DFT results

Q: What does DFT (r2SCAN) give for half-Heusler NbCoSn?
A: The bulk modulus is 169 GPa.

Task: estimate the hybrid DFT (HSE06) result for Hg2ZrOF6 [Fd-3m].
Answer: calculated least direct gap 3.16 eV